[DD-PBE0 on HSE06 geometries] wurtzite AlN (P63mc), Si on Al's site next to interstitial N, charge +1, spin 1/2, about Cs symmetry, nucleus: Al with 4 N at 1.87 to 1.88 Å, 3.7 Å from the atom with the most spin, mean of 2 alike (remark: the isotropic part lacks core polarization): isotropic ²⁷Al hyperfine coupling a = 3.97 MHz, axial ²⁷Al hyperfine coupling b (A∥ = a + 2b) = 0.57 MHz
[HSE06] alpha-Al2O3 (R-3c), carbon-on-aluminum substitution next to an aluminum vacancy defect, charge 0, spin 1, about C1 symmetry, nucleus: Al with 6 O at 1.81 to 2.05 Å, 10.75 Å from the atom with the most spin (remark: the ground state is unsure; the isotropic part lacks core polarization): isotropic ²⁷Al hyperfine coupling a = -10.7 MHz, axial ²⁷Al hyperfine coupling b (A∥ = a + 2b) = 0.46 MHz
[HSE06] hexagonal GaN, aluminum-on-gallium substitution next to an interstitial fluorine atom, charge 0, spin 1/2, about Cs symmetry, nucleus: Al with 1 F at 1.72 Å and 3 N at 1.87 to 1.88 Å, part of the defect, 3.11 Å from the atom with the most spin (remark: this charge is never the stable one; the isotropic part lacks core polarization): isotropic ²⁷Al hyperfine coupling a = -2.79 MHz, axial ²⁷Al hyperfine coupling b (A∥ = a + 2b) = 0.65 MHz
[r2SCAN on HSE06 geometries] orthorhombic Si2N2O (Cmc21), aluminum-on-silicon substitution next to an aluminum-on-silicon substitution, charge 0, spin 1, about C1 symmetry, nucleus: Al with 1 O at 1.70 Å and 3 N at 1.81 to 1.87 Å, part of the defect, 1.87 Å from the atom with the most spin (remark: the isotropic part lacks core polarization): isotropic ²⁷Al hyperfine coupling a = -12.4 MHz, axial ²⁷Al hyperfine coupling b (A∥ = a + 2b) = -0.24 MHz
[PBEsol on HSE06 geometries] rutile SnO2 (P42/mnm), Al on Sn's site next to Al on Sn's site, charge -1, spin 1/2, about Cs symmetry, nucleus: Al with 6 O at 1.89 to 2.11 Å, part of the defect, 2.11 Å from the atom with the most spin (remark: the isotropic part lacks core polarization): isotropic ²⁷Al hyperfine coupling a = -14.1 MHz, axial ²⁷Al hyperfine coupling b (A∥ = a + 2b) = 0.43 MHz
[r2SCAN on HSE06 geometries] cubic Y2O3 (Ia-3), Al on Y's site, charge +1, spin 1/2, on the Y site with 6 O at a mean 2.28 Å, about C1 symmetry, nucleus: Al with 4 O at 1.82 to 1.88 Å, part of the defect, 2.89 Å from the atom with the most spin (remark: the isotropic part lacks core polarization): isotropic ²⁷Al hyperfine coupling a = -5.93 MHz, axial ²⁷Al hyperfine coupling b (A∥ = a + 2b) = 0.38 MHz
[HSE06] wurtzite ZnO (P63mc), Ag on Zn's site next to Al on Zn's site, charge +1, spin 1/2, about C1 symmetry, nucleus: Al with 4 O at 1.75 to 1.79 Å, part of the defect, 3.46 Å from the atom with the most spin (remark: the isotropic part lacks core polarization): isotropic ²⁷Al hyperfine coupling a = -0.01 MHz, axial ²⁷Al hyperfine coupling b (A∥ = a + 2b) = 0.30 MHz
[HSE06] monoclinic ZrO2 (P21/c), Al on Zr's site next to Sc on Zr's site, charge -1, spin 1/2, about C1 symmetry, nucleus: Al with 6 O at 1.86 to 2.05 Å, part of the defect, 2.05 Å from the atom with the most spin (remark: this charge is never the stable one; the isotropic part lacks core polarization): isotropic ²⁷Al hyperfine coupling a = -18.7 MHz, axial ²⁷Al hyperfine coupling b (A∥ = a + 2b) = 0.91 MHz